With r2SCAN, we obtain for triclinic ordered Si0.5Ge0.5O2 (space group #1) (ε_biax = -0.5% in the (100) plane) a longest distance from Ge to its first shell of neighbours of 1.743 Å and a strain normal to the (100) plane of 0.095 %.
With r2SCAN, we obtain for orthorhombic Al2Ba2GeSiZn4 (space group #38) (uniaxial strain ε = -0.75% along [001]) a longest distance from Ge to its first shell of neighbours of 2.693 Å and a mean transverse strain of 0.262 %.
With r2SCAN, we obtain for orthorhombic BaCu2GeSe4 (space group #23) a longest distance from Ge to its first shell of neighbours of 2.380 Å.
Calculations on monoclinic GePbS6Se2Zr2 (space group #8) (at 3 GPa) with r2SCAN+D3(BJ) yield a longest distance from Ge to its first shell of neighbours of 2.479 Å and a change in volume of -8.493 %.
With r2SCAN, we obtain for orthorhombic GeNiTi (space group #62) (uniaxial strain ε = -2% along [010]) a longest distance from Ge to its first shell of neighbours of 2.659 Å and a mean transverse strain of 0.657 %.
Calculations on K4SiGeP4 (space group I222) (-2% uniaxial strain along [001]) with r2SCAN yield a longest distance from Ge to its first shell of neighbours of 2.346 Å and a mean transverse strain of 0.452 %.
Calculations on monoclinic Cu2GeHgSSeTe2 (space group #8) (uniaxial strain ε = -1.2% along [001]) with r2SCAN yield a longest distance from Ge to its first shell of neighbours of 2.597 Å and a mean transverse strain of 0.355 %.
Calculations on monoclinic ordered Si0.5Ge0.375Sn0.125 (space group #8) (ε_biax = -1% in the (001) plane) with PBEsol yield a longest distance from Ge to its first shell of neighbours of 2.592 Å and a strain normal to the (001) plane of 0.602 %.
With HSE06, we obtain for monoclinic ordered Si0.5Sn0.25Ge0.25 (space group #9) (uniaxial strain ε = +2% along [001]) a longest distance from Ge to its first shell of neighbours of 2.655 Å and a mean transverse strain of -0.397 %.
Calculations on Sn5GeSi4C2 (space group Cm) (+1% biaxial strain in the (001) plane) with r2SCAN yield a longest distance from Ge to its first shell of neighbours of 2.172 Å and a strain normal to the (001) plane of -0.406 %.
Calculations on orthorhombic GeO4Zr (space group #65) (ε_biax = -0.8% in the (010) plane) with HSE06 yield a longest distance from Ge to its first shell of neighbours of 1.947 Å and a strain normal to the (010) plane of 0.170 %.
With r2SCAN+rVV10, we obtain for monoclinic ordered GeS1.5Se0.5 (space group #6) (ε_biax = -1% in the (100) plane) a longest distance from Ge to its first shell of neighbours of 2.509 Å and a strain normal to the (100) plane of 0.647 %.
Calculations on monoclinic GeHfN4Sn2 (space group #8) (uniaxial strain ε = +3% along [010]) with r2SCAN yield a longest distance from Ge to its first shell of neighbours of 1.910 Å and a mean transverse strain of -0.480 %.
With r2SCAN, we obtain for C49 Ge2Hf (ε_biax = -3% in the (010) plane) a longest distance from Ge to its first shell of neighbours of 2.852 Å and a strain normal to the (010) plane of 2.832 %.
With r2SCAN, we obtain for orthorhombic ordered Sn0.125Ge0.625Si0.25 (space group #35) (ε_biax = +3% in the (001) plane) a longest distance from Ge to its first shell of neighbours of 2.611 Å and a strain normal to the (001) plane of -2.224 %.
Calculations on Ba4SiGeO8 (space group Pmn21) (at 16 GPa) with HSE06 yield a longest distance from Ge to its first shell of neighbours of 1.733 Å and a change in volume of -14.47 %.